Ti2GaN [P63/mmc] / r2SCAN+DMFT at 600 K with a fixed double counting, paramagnetic / energy gap from paramagnetic DMFT: 0.0 eV / DMFT mass enhancement 1/Z: 1.16 / Sommerfeld parameter γ per f.u. in dynamical mean-field theory (DMFT): 4.7 mJ/(mol K²) / instantaneous local moment (DFT+DMFT): 1.53 Bohr magnetons / long-time μ<sub>loc</sub> (DMFT): 0.07 Bohr magnetons
RuCu<sub>2</sub>O<sub>3</sub> [P2<sub>1</sub>/m] / DFT (r2SCAN) / atomic volume: 11.2 Å³ per atom
InAu<sub>2</sub>Sc(211) surface [Fm-3m] / DFT (r2SCAN) / surface energy σ: 1.12 J m-2
Bi<sub>2</sub>YSbTe<sub>6</sub> [Pm] / r2SCAN+rVV10 / volumetric mass density: 6.72 g/cm3 / atomization energy per atom: 3.30 eV atom⁻¹
Mg3FeInN4 [P63mc] / DFT (r2SCAN) / volumetric mass density: 4.27 g/cm3 / formation energy with respect to competing phases: 57 meV/atom / atomization energy per atom: 4.00 eV atom⁻¹
Bi4O2(SO4)S3 [P1] / r2SCAN+rVV10 / atomic volume: 17.6 Å³ per atom
ScMnInBi3 [R3m] / r2SCAN+rVV10 / net magnetic moment μ: 0.72 μB per atom
SrGe<sub>2</sub>VO<sub>6</sub> [C2] / r2SCAN+U / shear modulus: 55 GPa / elastic modulus: 144 GPa
Tm<sub>2</sub>GeTe<sub>4</sub> [P4<sub>1</sub>22] / r2SCAN+rVV10 / volumetric mass density: 6.95 g/cm3 / formation energy with respect to competing phases: 60 meV/atom
Ba<sub>5</sub>Ru<sub>2</sub>O<sub>11</sub> [C2/c] / hybrid DFT (HSE06) / calculated band gap: 2.71 eV
InCo<sub>3</sub> [Pm-3m] / DFT (r2SCAN) / net magnetic moment μ: 1.22 μB per atom
CrYS<sub>3</sub> [Pnma] / r2SCAN+rVV10 / atomic volume: 18.8 Å³ per atom